r2SCAN+rVV10//rev-vdW-DF2 predicts that (CH3)2NNH2/Ru(0001) with 1.9 EtCp nm⁻² preadsorbed (simulation cell of 1.59 nm² in the surface plane) (remark: the same calculation in rev-vdW-DF2 missed its lab check on clean surfaces) has a surface binding energy of the adsorbate, E_b (negative if bound) of -1.32 eV. r2SCAN+rVV10 predicts that adsorption structure of SO2 on unterminated cubic TaN(100), distorted (molecularly adsorbed at 0.65 per nm²) (remark: this method missed its lab check; distant slab atoms move, so it may depend on the cell's size; the thin slab distorts; the surface is metastable, as it has a lower form) has an adsorption energy, negative when adsorption is favourable of -3.87 eV. rev-vdW-DF2//r2SCAN+rVV10 predicts that Mo(NtBu)2(NMe2)2 adsorbed on α-cristobalite SiO2(101) with 2.4 OSiMe3 and 2.4 OH per nm² (molecularly adsorbed at 0.61 per nm²) (remark: not checked against measurements; one of several forms of this termination) has an adsorption energy, negative when adsorption is favourable of -0.72 eV. RPA@PBEsol//r2SCAN+rVV10 gives MeNH2 adsorbed on hydroxylated anatase TiO2(001), with 4.7 terminal OH per nm² (molecularly adsorbed at 0.78 per nm²) (remark: not checked against measurements; the real surface's reconstruction is left out; at best metastable, as a reacted form is lower in r2SCAN+rVV10) an adsorption energy, negative when adsorption is favourable of -0.98 eV. rev-vdW-DF2//r2SCAN+rVV10 gives InMe2(OiPr) adsorbed on hydroxylated α-Al2O3(0001), with 15.3 bridging OH per nm² (coverage 0.73 per nm², intact) (remark: not checked against measurements; counts from the monomer, though the vapour can be largely dimers) an adsorption energy, negative when adsorption is favourable of -1.77 eV. r2SCAN+rVV10 predicts that TaCl5 on TiN(111) with the next N layer replaced by a full layer of O (molecularly adsorbed at 1.08 per nm²) (remark: not checked against measurements; an idealized termination) has an adsorption energy, negative when adsorption is favourable of -0.52 eV. optB88-vdW//rev-vdW-DF2 gives MoOCl4 on O-precovered Mo(110) (10.7 O/nm²) (simulation cell of 1.12 nm² in the surface plane) (remark: the same calculation in rev-vdW-DF2 missed its lab check on clean surfaces; the layer rearranges into a higher form than its reference, and a lower one may exist; a pose with a barely broken bond is lower; an adsorbed state may be short-lived; it may split as it lands; the layer has a lower arrangement that the search missed) a surface binding energy of the adsorbate, E_b (negative if bound) of -2.93 eV and a shift in adsorption energy vs. the clean surface (positive if weaker) of 3.06 eV. rev-vdW-DF2 predicts that the SiH3N(CH3)2–MoSi2(110) adsorption system (tetragonal substrate, molybdenum/silicon surface termination) (remark: this method missed its lab check; some starts fell apart, so it may be short-lived) has a surface binding energy of the adsorbate, E_b (negative if bound) of -1.80 eV and a formation energy (gas-phase reference states: CH4, NH3, SiH4, H2) of -0.18 eV.